Calculated properties

wurtzite AlN (space group P63mc), La on Al's site, neutral by hybrid DFT (HSE06) (remark: from a small supercell, whose images affect the defect strongly) → d(La–N) for the 3 closest N atoms 2.24 angstrom, harmonic lanthanum–nitrogen stretch constant for the 3 closest nitrogen atoms 10.7 eV/Å², interatomic distance r(La–N) to the 4th closest N atom 2.32 angstrom, La–N stretching force constant for the 4th nearest N atom 7.7 eV/Å²
β-Si$_{3}$N$_{4}$, lanthanum dopant on a silicon site ($\mathrm{La_{Si}}$), charge state -1, La relaxed off-center, resembling an interstitial–vacancy pair by hybrid DFT (HSE06) (remark: its small supercell probably lowers the symmetry) → interatomic distance between La and the closest of the nitrogen atoms neighboring it or its unrelaxed position 2.28 angstrom, stretching constant k(La–N) for the nearest N among atoms neighboring La or its starting site 7.7 eV/Å², La–N distance for the 2nd to 3rd nearest N atoms among the neighbors of La and of its initial site 2.38 angstrom, La–N bond-stretching force constant k (2nd–3rd closest N among the neighbours of La and of its original site) 4.5 eV/Å², interatomic distance between La and the 4th nearest of the nitrogen atoms neighboring it or its starting position 2.50 angstrom, longitudinal spring constant between lanthanum and its 4th nearest nitrogen atom among the neighbors of its relaxed and initial positions 3.2 eV/Å²